When a bismuth dopant on an yttrium site in bixbyite Y₂O₃ (q = -1, S = 1/2, 6-fold coordinated Y site with a mean O–Y distance of 2.28 Å, approximate C3 symmetry) is calculated with HSE06 hybrid DFT (remark: this charge is never the stable one), the net unpaired spin on all bismuth atoms combined is 0.46 electrons, the net unpaired spin on all oxygen atoms combined is 0.44 electrons and the net unpaired spin on all yttrium atoms combined is 0.10 electrons.
When C₂H₂(ads) → 2 CH(ads) on Rh(100) is calculated with rev-vdW-DF2 (remark: not checked against measurements), the reaction energy E_rxn, non-interacting separate adsorbates is -0.55 eV.
When OH⁻-mediated ring-opening rupture of the Si-Si bond SiH(OH)-SiH₂ in SiH(OH)(SiH₂)₅ in aqueous solution, a cluster model of a-Si (1 M etchant, 3 more waters treated explicitly, associative channel) is calculated with r2SCAN-D4/SMD//B3LYP-D4 (remark: this method missed its lab check), the Gibbs free energy of the product complex relative to the separated reactants at 25 °C is -95.2 kJ mol⁻¹.
We ran r2SCAN meta-GGA on As on Te's site next to As on Te's site in zinc-blende CdTe (F-43m) (charge +2, atom: As with 1 As at 2.45 Å, 2 Cd at 2.63 to 2.86 Å and 1 Te at 2.71 Å, part of the defect) and found that its QTAIM atomic charge of As in the ground state is -0.26 e.
When the reaction Ti(CH3)Cl3* + H* → TiCl3* + CH4* on Al-terminated Al3Ti(110) is calculated with r2SCAN+rVV10//rev-vdW-DF2 (remark: this method puts whole depositions too far uphill; may include the slab's own magnetism), the reaction energy E_rxn, non-interacting separate adsorbates is -0.18 eV.
When a nitrogen dopant on an oxygen site in monoclinic ZrO₂ (P2₁/c) (O site in a shell of 3 Zr, mean radius 2.09 Å, charge states 0 and -1 with net moments of 1 μB and 0 μB respectively, the -1 state being metastable) is calculated with HISS + one-dimensional multiphonon theory with HSE06 coupling (remark: one charge is never the lowest (negative U); the host also self-traps holes; other routes probably dominate; such values missed their lab check badly, and real capture can be far faster), the direct MPE hole capture cross section at 300 K (initial charge -1) is 2.5e-17 cm².
When a Ti atom (bonded to 4 N, and to N of the surface) of intact adsorbed Ti(NMe2)4 on pristine GaN(10-10) (adsorption density 1.01 nm⁻²) is calculated with r2SCAN on r2SCAN+rVV10 geometries (remark: partly dissociated, with a bond stretched by over 18%; less sure, as electrons probably drifted into a level that the hole pulls down), the final-state Bader charge of Ti, including the core-hole charge is 1.77 e and the extra electrons in the adsorbate's Bader volumes with the core hole relative to the ground state (overestimate of charge transfer) is 0.47.
We ran r2SCAN meta-GGA on an O atom (bonded to 2 Ga and 1 Zn; 3.10 Å from the defect) at interstitial H (charge -1; as a hydroxyl; nearest metals Zn at 2.6 Å, Zn at 2.7 Å, Ga at 2.7 Å, In at 2.8 Å and Ga at 2.9 Å) in amorphous indium gallium zinc oxide with an atomic ratio of In:Ga:Zn = 1:3:2 (remark: such values missed their lab check; a learned potential made the glass; metals trap two of the electrons, and in HSE06 such forms are almost never as stable as charge +1; the sign means little, as η is near 1) and found that its ¹⁷O quadrupole coupling constant (C_Q) is 5.40 MHz and its η (EFG) is 0.91.
When an isolated slab with 6 metal-atom layers built from bulk P21/c HfO₂ in the (111) orientation (bare, 1 Si_Hf per 49 Å² cell, dopants in the middle layers) is calculated with r2SCAN+rVV10 (remark: not checked against measurements), the Si solution energy E_sol (α-cristobalite as source, monoclinic HfO₂ as by-product) is 2.183 eV per Si and the absolute change on doping in the vacuum-level difference between the two faces is 0.29 eV.
We ran DFT (PBEsol) on the band of the Sn-H stretch of SnH bonded to three Si (one mode per cell) at the reacting site before the step H* + H* → H2(g) (at neighbouring atoms of two dimers in one row (Si-H and Sn-H)) on H-terminated Si(001)-(2×1) (cell covering 2.4 square nanometres) and found that its ω_harm is 1820 cm⁻¹.
We ran r2SCAN meta-GGA on a carbon interstitial in cubic TiN (Fm-3m) (non-ground-state site, C occupying an N site and displacing its N, CN 1 (N), host N off lattice sites, d = 0.44 Å to nearest ideal N site) (remark: not checked against measurements) and found that its ΔE vs. r2SCAN ground-state site (C coordinated by 1 N, off-site host N), excl. ZPE is 0.15 eV.
We ran r2SCAN+rVV10 on an isolated Mn adatom on Al(111) under 1.5% biaxial tensile strain (remark: not checked against measurements) and found that its lowest hopping diffusion barrier is 0.044 eV.